{"compound": "LiAg2SO4F", "space_group": "P-42m, No. 111", "method": "BLYP", "remark": "doubtful: the cell and its end members may not have kept one structure", "energy of mixing from Ag3SO4F and Li3SO4F in the P-43m structure [meV/atom]": 26.46}